Calculated properties

| Crystal | System | Theory | Remark | Indium-115 quadrupolar coupling C_Q [MHz] |
|---|---|---|---|---|
| a-InGaZnO₄ (low density, 5.53 g/cc) | In atom (bonded to 6 O at 2.06 to 2.26 Å), non-defective cell, melt-quench realization 3 | HSE06 on r2SCAN geometries | such values missed their lab check, which had only other elements; a learned potential made the glass | 180 |